{"formula": "Al5 Ga1 Se4 Te2", "case": "2D slab", "xc": "HSE06@PBE", "remark": "doubtful", "ionisation energy [eV]": 6.10}